DFT results

| crystal | case | functional | remark | CN_eff(Sc) | mean bond length of scandium atoms [Å] | CN_eff(Zr) | mean bond length of zirconium atoms [Å] | CN_eff(O) | mean bond length of oxygen atoms [Å] |
|---|---|---|---|---|---|---|---|---|---|
| ZrO2:Sc (6.25 cat%) in the monoclinic P21/c phase with compensating V_O on 1.56% of sites | ε_xx = ε_yy = -1% referred to the polar phase's (111) plane, this phase's own lowest-energy orientation, one SQS realization, Zr30Sc2O63 | r2SCAN+rVV10 | the monoclinic phase is strongly distorted | 5.9 | 2.116 | 6.3 | 2.128 | 3.2 | 2.130 |